We ran harmonic transition-state theory on r²SCAN+rVV10//rev-vdW-DF2 on the reaction Ru(cymene)(chd)* → Ru(cyclo[CH2CHCHCHCHCH])(cymene)* + H* on Ru(0001) precovered with 10.1 H per nm² (1.59 nm² cell, chd: 1,3-cyclohexadiene, cymene: p-cymene) (remark: the same calculation in rev-vdW-DF2 missed its lab check on clean surfaces' barriers; the search may have missed a lower arrangement of the layer; any barrier to entering the layer is left out; may be too fast, as any rise to the separated fragments isn't counted) and found that its log₁₀ of the reaction probability per gas-surface collision at 300 °C, without blocking by the layer is 0.0.
When CH3OH* dissociation to CH2OH* + H* on F/Mo(110) with 10.7 F atoms/nm² (1.12 nm² cell) is calculated with harmonic transition-state theory on rev-vdW-DF2 (remark: this method missed its lab check on clean surfaces' barriers; the layer has a lower arrangement that the search missed; the barrier may be too high, as the path starts above the reactants' lowest state; counts from the reactant's rearranged layer; the top may be too high, as its layer is in a higher form than the reactant's; any barrier to entering the layer is left out), the log₁₀ of the reaction probability per gas-surface collision at 300 °C, without blocking by the layer is -4.9.